Cu2HgGeS2Se2 (Fmm2, No. 42) by r²SCAN (remark: doubtful: the gap is so narrow that the bands may be inverted) -> mean electron effective mass 0.07 m_e
(101)-oriented Mn2FeB2 surface (P4/mbm, No. 127), 5.1 Å slab by PBEsol+SOC -> net magnetic moment 1.02 μB/atom